Formula, Space group, Method, Remark, Result, expt.
Rh2ZrSi, Cmcm, DFT (r2SCAN), -, energy of formation -1.0 eV/atom, -
rhombohedral HfO12Rb2Te3, R-3m, hybrid DFT (HSE06), -, theoretical band gap 3.5 eV, -
Pd(111) [Fm-3m] on top of Cu2GeTe3(101) [Imm2], -, r2SCAN+rVV10, -, work of separation 2.25 J/m²; shortest distance across 2.36 Å; contact potential 0.723 eV, -
"CdSe(110) [F-43m]/RbLuO2(0001) [R-3m] interface, lattice match 2", -, r2SCAN+rVV10 with HSE06 band edges, -, valence offset (film less substrate) -1.16 eV; conduction offset (film less substrate) -4.94 eV, -
Cr(100) [Im-3m] on top of Ag2SiS3(001) [P21/c], -, r2SCAN+rVV10, -, shortest distance across 2.33 Å; interface dipole -1.08 eV, -
Ba2SnO4(001) [I4/mmm]/CuGaO2(01-12) [R-3m] interface, -, r2SCAN+rVV10 with HSE06 band edges, -, valence offset (film less substrate) -1.54 eV; conduction offset (film less substrate) 0.443 eV, -
WSTe on PtSTe, -, r2SCAN+rVV10 with HSE06 band edges, this method failed a lab check: barrier for holes, hole barrier from the lower sheet into the upper -0.264 eV, -
Al2O3(11−20) (corundum structure) covered by Sn(100), -, r2SCAN+rVV10, this method failed a lab check: a work of adhesion's change between two substrates, work of separation 0.590 J/m²; work of adhesion (at most twice the metal's surface energy) 0.589 J/m²; contact angle 90.5 degrees, "Sn on Al2O3: work of adhesion = 0.204 J/m² (liquid metal, at metal's melting point)"
PbO/HfS3 bilayer, -, HSE06 with r2SCAN's spin-orbit shift, -, theoretical lower sheet's gap 1.94 eV; theoretical upper sheet's gap 3.56 eV, -
In0.875Ga0.125As/In0.3125Al0.6875As0.5Sb0.5 on InAs(001), -, HSE06 + spin-orbit coupling, -, electron barrier from the first layer into the second 1.12 eV; hole barrier from the first layer into the second -0.0560 eV; theoretical first layer's gap 0.256 eV; theoretical second layer's gap 1.32 eV, -
MoxW1−xS2 (x = 0.5)/WSSe bilayer, -, HSE06 with r2SCAN's spin-orbit shift, -, theoretical lower sheet's gap 1.90 eV; theoretical upper sheet's gap 2.05 eV, -
AlAs/Ge on Cd0.625Mg0.375S(110), -, HSE06 + spin-orbit coupling, this method failed a lab check: barrier for electrons, electron barrier from the first layer into the second -0.409 eV, "the interface of Ge with AlAs: conduction band offset = 0.55 eV (AlAs's edge is the higher, 300 K)"
"AlAsO4(01-12) [P3121]/SiO2(10-11) [P3221] interface, lattice match 2", -, r2SCAN+rVV10 with HSE06 band edges, -, valence offset (film less substrate) -0.535 eV; conduction offset (film less substrate) -2.17 eV, -
Sr2TiO4(110) [I4/mmm]/Al2O3(01-12) [R-3c] interface, -, r2SCAN+rVV10 with HSE06 band edges, -, valence offset (film less substrate) 0.794 eV; conduction offset (film less substrate) -3.87 eV, -
"Ag(110) [Fm-3m] on top of BaTiO3(110) [P4mm], lattice match 2", -, r2SCAN+rVV10, -, shortest distance across 2.32 Å; interface dipole 0.565 eV, -
Ca2Ga2O5(010) [Ima2]/BiAlO3(11-20) [R3c] interface, -, r2SCAN+rVV10 with HSE06 band edges, -, valence offset (film less substrate) 0.165 eV; conduction offset (film less substrate) 0.490 eV, -